DFT results

Task: estimate the r2SCAN on HSE06 geometries result for zinc at the aluminum position paired with lanthanum at the aluminum position in α-aluminium oxide (No. 167) (charge 0, spin 1/2, about C1 symmetry, nucleus: O with 3 Al at 1.85 to 1.97 Å, with the most spin).
Answer: quadrupolar coupling constant χ of oxygen-17 -7.12 MHz and Voronoi spin population of the atom 0.496 electrons

Task: estimate the r2SCAN+rVV10 result for a polar o-phase (Pca21) Hf0.5Zr0.5O2 (111) layer between two grounded Pt (111) contacts (6 cation planes thick, ordered alloy, fcc Pt strained to fit the film, abrupt single-domain model, polarization counted from cubic fluorite, with 1/2 O added for each outermost cation at its top interface, polarized toward the top interface, planes counted from the interface that the polarization points away from) (remark: not checked against measurements; an electrode reconstructed; the film became distorted at an interface).
Answer: cation–anion polar displacement along the film normal in cation plane 1 0.18 Å, cation–anion polar displacement along the film normal in cation plane 2 0.22 Å, cation–anion polar displacement along the film normal in cation plane 3 0.22 Å, cation–anion polar displacement along the film normal in cation plane 4 0.22 Å, cation–anion polar displacement along the film normal in cation plane 5 0.23 Å and cation–anion polar displacement along the film normal in cation plane 6 0.28 Å

Q: What does r2SCAN give for Mg impurity at the Σ27 (115)/[1-10] symmetric tilt grain boundary in fcc Cu (solute coverage of 1.0 nm⁻²) (remark: this method missed its lab check; may depend on the cell's size)?
A: The lowest segregation energy E_seg,min with respect to the most stable solute site in bulk Cu (negative if bound) is -0.51 eV.

Q: What does r2SCAN with half a core hole give for an O atom (neighbours Ga at 1.87 Å (which has 4 O), Zn at 1.89 Å (4 O), In at 2.24 Å (5 O), In at 2.55 Å (5 O)) in amorphous 10:1:1 indium-gallium-zinc oxide (defect-free, melt-quenched sample 7, broadened by 1 eV, energy scale aligned to the experimental peak of ZnO) (remark: such values missed their lab check; a learned potential made the glass)?
A: The onset energy of the oxygen K-edge NEXAFS spectrum at the 0.25 Mb level is 531.96 eV, the O K-edge XAS intensity-weighted average energy (IWAE, 528–548 eV) is 538.81 eV, the 1st peak energy in O K-XANES (of 3 peaks) is 533.9 eV, the photon energy of O K-edge absorption peak 2 of 3 is 537.7 eV and the O K-edge XANES peak position (peak 3 of 3) is 544.2 eV.

Q: What does harmonic transition-state theory on RPBE//rev-vdW-DF2 give for the bond-breaking step that turns adsorbed SiI2CH3 into adsorbed SiICH3 plus iodine adatom on Si/Ti-terminated Ti5Si3(0001) (remark: the program warned about an electronic state; no saddle was found on the path)?
A: The lg(k_fwd/s⁻¹) at 200 °C is 7.3, the lg(k_fwd/s⁻¹) at 300 °C is 8.5, the lg(k_fwd/s⁻¹) at 400 °C is 9.4 and the log10 of the reverse rate constant in s⁻¹ at 300 °C, per site at unit coverages is -1.3.

Task: estimate the PBEsol result for vacancy-assisted diffusion of substitutional rhenium on gold sites in fcc gold (path: the lowest for long-range travel) (remark: it may have changed its form; this method missed its lab check).
Answer: diffusion barrier with -2% equibiaxial strain applied in the (111) plane (most favourable orientation) 1.813 eV

Task: estimate the harmonic transition-state theory on r2SCAN+rVV10//rev-vdW-DF2 result for the surface reaction CH3OH* → CH2OH* + H* over Ir(111) in the presence of 3.1 adsorbed acac groups per nm² (1.61 nm² cell, acac: acetylacetonate) (remark: the same calculation in rev-vdW-DF2 missed its lab check on clean surfaces' barriers; the layer has a lower arrangement that the search missed; the search may have missed a lower arrangement of the layer).
Answer: lg(k_fwd/s⁻¹) at 200 °C -0.8, lg(k_fwd/s⁻¹) at 300 °C 1.2, lg(k_fwd/s⁻¹) at 400 °C 2.5 and common logarithm of the reaction probability per surface collision from the gas phase at 300 °C, layer blocking not included -10.4

Q: What does HSE06 on r2SCAN+rVV10 geometries give for h-BN-like AlN with 6.25% Si and 2.08% compensating vacancies on the cation sublattice, constrained to be planar (wz (0001) in-plane lattice, ε∥ = -2%, 1 SQS, Al44Si3N48) (remark: not checked against measurements)?
A: The energy above the wurtzite film is 553.1 meV per formula unit.

Q: What does BEEF-vdW on rev-vdW-DF2 geometries give for an ordered monolayer of the phosphonic acid C8H19O3P (R-PO(OH)2 → RPO3* + H2, R = octyl) on pristine Al(111) (remark: not checked against measurements; a thicker slab binds a little more weakly; a small difference, which magnifies errors)?
A: The ΔE_rxn per additional molecule for a coverage change from 3.63 to 4.15 nm⁻² (exothermic if negative) is -3.0 eV.

Task: estimate the HSE06 on r2SCAN geometries result for orthorhombic Pmc2₁ MgZnO2 with W at 2.6×10²¹ cm⁻³ on 12.5% of Zn sites (ordered (non-random) alloy, ordered array of neutral dopants, undoped-host r2SCAN cell, site point group Cs, SOC off) (remark: not checked against measurements; the host is distorted throughout the cell; another form is close in energy, and other methods may prefer it; the valence band edge is ill-defined).
Answer: calculated average majority-spin W d-level energy in the gap above the valence-band edge 2.88 eV, calculated bottom of the W d level in the majority-spin channel within the bandgap, relative to the valence band maximum 2.81 eV, calculated E_top of the majority-spin W d gap level − E_VBM 2.91 eV, occupancy of the majority-spin in-gap W d level 100 % and tungsten share of the majority-spin W d band in the band gap 73 %

Task: estimate the r2SCAN result for an O atom (bonded to 3 Ga at 1.89 to 1.97 Å) in amorphous Ga-Zn oxide (Ga:Zn = 5:1) (defect-free, quenched sample 4) (remark: such values missed their lab check; a learned potential made the glass; the sign means little, as η is near 1).
Answer: NQCC C_Q for ¹⁷O -4.35 MHz and EFG tensor asymmetry 0.98

Q: What does HSE06 give for interstitial O near the interface of SiO2 on 4H-SiC(1-100) (4.7 Å into the amorphous SiO2 from interface 2, bonded to 1 O + 1 Si at charge 0, bonded to 2 Si at charge -2) (remark: one site in one model; this method missed its lab check)?
A: The Et − Ev (-1/-2), a-SiO2 is 3.79 eV and the energy from the -1/-2 transition level up to the amorphous SiO2 CBM is 3.69 eV.

Q: What does harmonic transition-state theory on optB88-vdW//rev-vdW-DF2 give for the reaction Rh(hfac)* → Rh(CF3C(O)CC(CF3)O)* + H* on Rh(100) (hfac: hexafluoroacetylacetonate) (remark: the same calculation in rev-vdW-DF2 missed its lab check on barriers; a bond is so stretched that an adsorbate may be little more than its pieces; a ligand is bound by another atom than usual; the barrier may be far too high, as the path may not begin at the reactant's lowest pose)?
A: The log10 of the reverse rate constant in s⁻¹ at 300 °C, per site at unit coverages is 4.3.

Q: What does LAK on r2SCAN geometries give for an In atom (bonded to 5 O and 1 H; to 6 O without the defect; 1.96 Å from the defect) at an O vacancy holding two H (charge 0; as two H on metals; the missing O was bonded to 3 In and 1 Zn; nearest metals In at 2.0 Å, Zn at 2.1 Å, In at 2.2 Å, In at 2.3 Å and Zn at 3.6 Å) in amorphous 2:1:2 indium-gallium-zinc oxide (remark: such values missed their lab check, which had only other elements; a learned potential made the glass)?
A: The ¹¹⁵In NQCC (C_Q) is 200 MHz.

Task: estimate the rev-vdW-DF2 on r2SCAN+rVV10 geometries result for one Cl2 molecule in GeSe2 glass (energetically preferred site in one glass model, centered 3.35 Å from the nearest atom of the unperturbed network, closest approach Cl–Se at 2.66 Å) (remark: not checked against measurements; a learned potential made the glass; for the intact gas, which may also react with the glass; the gas is partly an ion, which semilocal DFT favours).
Answer: solution energy (relative to the free gas, negative if bound) -0.64 eV

Task: estimate the LAK on r2SCAN geometries result for an O atom (bonded to 1 In and 2 Ga; 3.70 Å from the defect) at interstitial H (charge -1; as H on metal; nearest metals In at 1.8 Å, Ga at 2.0 Å, Zn at 2.0 Å, Ga at 2.8 Å and Ga at 3.1 Å) in amorphous 3:2:1 indium-gallium-zinc oxide (remark: such values missed their lab check; a learned potential made the glass; usually not the lowest form at this charge).
Answer: NQCC C_Q for ¹⁷O 3.92 MHz

Q: What does PBEsol give for a single Co adatom on Ru(0001) with Ga in a quarter of its top layer (remark: not checked against measurements; a lower route may have been missed; the added element's arrangement is assumed)?
A: The hopping barrier along the easiest diffusion direction is 0.630 eV.

Q: What does r2SCAN on HSE06 geometries give for Li on Ga's site next to Sc on Ga's site in wurtzite GaN (P63mc) (charge -1, spin 1/2, about C1 symmetry, nucleus: Ga with 4 N at 1.94 to 1.95 Å, 3.51 Å from the atom with the most spin) (remark: the isotropic part lacks core polarization; in a test radical the isotropic part was over 25% off the all-electron value)?
A: The isotropic hyperfine parameter a(⁶⁹Ga) is -13.1 MHz and the b(⁶⁹Ga) (axial hf term, A∥ = a + 2b) is 0.52 MHz.

Q: What does ωB97M-V/C-PCM//B3LYP-D4 give for the aqueous cleavage of the Ge-O bond of Ge(GeH3)(OH)2-OGeH3 (a cluster model of germanium's native oxide) by H2O2 (keeping its O-O bond) (3 additional explicit H₂O, etchant at 1 mol L⁻¹, associative reaction path) (remark: this method missed its lab check)?
A: The ΔG‡ at 25 °C (maximum rise in G from the reactants or any prior minimum) is 76.3 kJ/mol and the log₁₀(k_TST/s⁻¹) per bond (25 °C, [etchant] = 1 M) is -0.6.

Q: What does r2SCAN on r2SCAN+rVV10 geometries give for a C atom (bonded to 3 H and Si; one of 3 alike) of intact adsorbed SiMe3Cl on clean monoclinic HfO2(001) surface (surface coverage 0.95 nm⁻²) (remark: the surface is metastable, as it has a lower form; at best metastable, as a reacted form is lower; a bond of the surface opens)?
A: The atoms-in-molecules (AIM) charge on C in the ground state is -0.79 e, the Bader charge on C in the core-hole state, including the charge of the hole is -1.43 e, the ΔN_Bader of the adsorbate (core-hole state minus ground state, overestimates charge transfer) is 0.09 and the initial-state ΔBE(C 1s) range across like atoms (max − min) is 0.31 eV.

Q: What does transition-state theory on rev-vdW-DF2//r2SCAN+rVV10 give for the reaction NH3(g) → NH2* + H* (dissociative adsorption; NH2 goes to the Sc atom and H to the N atom) at two bonded surface atoms (bare Sc and bare N) on clean GaN(10-10) (1.32 nm² cell) (remark: r2SCAN+rVV10 missed its lab check on barriers)?
A: The lg(k/s⁻¹), adsorbed state → TS, at 700 °C is 9.9, the lg(k/s⁻¹), adsorbed state → TS, at 900 °C is 10.4 and the lg(k/s⁻¹), adsorbed state → TS, at 1100 °C is 10.9.

Task: estimate the r2SCAN-D4/SMD//B3LYP-D4 result for the aqueous cleavage of the Sn-O bond of Sn(CH3)2(OH)-OSn(OH)2CH3 (a cluster model of a tin-oxo resist) by OH⁻ (3 further explicit waters, etchant at 1 mol/L, hydrolysis) (remark: this method missed its lab check; rough, as its top isn't a saddle; the metal has fewer neighbors than in many solids, so may react far more easily than its film; the metal may hold too few waters; ωB97M-V's barriers on metals are below measured ones; forms with a further bridge, which can be much lower, were left out).
Answer: ΔG‡ at 25 °C (maximum rise in G from the reactants or any prior minimum) 15.3 kJ/mol and log₁₀(k_TST/s⁻¹) per bond (25 °C, [etchant] = 1 M) 10.1

Q: What does LDA on PBEsol geometries give for randomly placed Pt atoms on Ni sites in NiSi2 (Fm-3m) (12.1 per 100 lattice sites, or 36% of the Ni sites)?
A: The DOS at EF is 0.28 states/(eV atom).

Task: estimate the DD-PBE0 on HSE06 geometries result for nitrogen at the oxygen position paired with fluorine at the oxygen position in zircon-type hafnium orthosilicate (charge +1, spin 1/2, about Cs symmetry, nucleus: Hf with 6 O at 2.05 to 2.24 Å, 1 N at 2.19 Å and 1 F at 2.61 Å, 2.19 Å from the atom with the most spin) (remark: the isotropic part lacks core polarization).
Answer: isotropic component of the ¹⁷⁷Hf hyperfine tensor -24.5 MHz and axial part (A∥ − A_iso)/2 of the ¹⁷⁷Hf hyperfine tensor -1.32 MHz